| crystal | space group | case | method | remark | result |
|---|---|---|---|---|---|
| β-Si₃N₄(0001) with respective NH₂ and NH surface densities of 6.0 and 6.0 nm⁻² | - | reaction N-SiH2Me* + NH3 → N-SiHMe(NH2)* + H2 (co-reactant's ligand exchange; following N-H* + SiH3Me → N-SiH2Me* + H2; the grafted Si is bonded to one NH of the surface), A_cell = 1.50 nm² | r²SCAN+rVV10 | charges from the smooth valence density | net charge on the reacting Si atom from Bader analysis of the transition state 2.88 e |
| O-decorated Σ7(321)/[1̄11] STGB in fcc-Ir | - | solute in place of Ir, solute density per area 1.21 nm⁻² | r²SCAN | - | nearest-neighbor O-Ir distance (shortest) 1.98 Å; Bader charge of the O solute -0.82 e; grain boundary expansion relative to the clean boundary, measured along the boundary normal -0.02 Å |
| (111)-oriented BaTiO₃/CaTiO₃ perovskite superlattice | - | 2/2 cation-layer sequence, fully relaxed, R3 symmetry, pseudocubic axes in ascending order a ≤ b ≤ c | GGA-PBEsol | the same calculation in PBEsol on the r2SCAN+rVV10 structure missed its lab check | clamped-ion permittivity ε∞,a 6.01; optical dielectric constant along the b axis 6.01; optical dielectric constant along the c axis 6.01 |
| bixbyite In₂O₃ | Ia3̄ | (Sn_In–Fᵢ) defect complex, minimum-energy configuration at every charge state | HSE06 | not checked against measurements | lowest principal value of the force dipole tensor at defect charge q = 0 (positive when it dilates the crystal) 0.6 eV; second-largest principal component of the elastic dipole tensor for charge state 0 (positive if the defect expands the lattice) 5.4 eV; P1 in the 0 charge state (elastic dipole principal values ordered P1 ≥ P2 ≥ P3, positive for dilatation of the crystal) 7.1 eV |
| gaseous SiOBr | - | name: bromooxosilicon | G0W0@ωB97X-D3(BJ)//ωB97X-D3(BJ) | not checked against measurements | vertical ionization energy from occupied level 13 (counted from the HOMO, degenerate levels as one) 29.5 eV |
| monoclinic (P21/c) HfO2 with Ba on 6.25% of the cation sites and W on 6.25% of the cation sites | - | stress-free, one quasi-random Hf28Ba2W2O64 cell | HSE06 on r²SCAN+rVV10 geometries | not checked against measurements | ΔE vs. Pca2_1 -56.7 meV per formula unit |
| isolated Zn adatom at the A step of stepped Hf(0001) (square microfacet) | - | - | transition-state theory on PBEsol | the same calculation in r2SCAN+rVV10 missed its lab check on barriers | hop frequency per pathway for crossing the descending step at 25 °C 2000 s⁻¹; hop frequency per pathway for crossing the descending step at 100 °C 130000 s⁻¹; hop frequency per pathway for crossing the descending step at 250 °C 1.6e+07 s⁻¹; hop frequency per pathway for crossing the descending step at 400 °C 2.2e+08 s⁻¹ |
| (La, Sc) co-substituted perovskite BaTiO₃ (4 La on Ba sites and 4 Sc on Ti sites per 8 formula units) | - | single quasirandom supercell relaxed to zero stress, Cc, pseudocubic axes ordered a ≤ b ≤ c | LDA | the same calculation in r2SCAN+rVV10 missed its lab check; the cell is polar, so this may be a frozen ferroelectric's response | wavenumber of the soft transverse optical phonon polarised along a 146 1/cm; soft-mode frequency along the b axis 146 1/cm; soft-mode frequency along the c axis 78 1/cm; a-axis soft-mode contribution normalized to the a-axis ionic dielectric constant 0.11; Δε_soft/ε_ion along b 0.11; soft-mode fraction of the ionic dielectric constant along c 0.15 |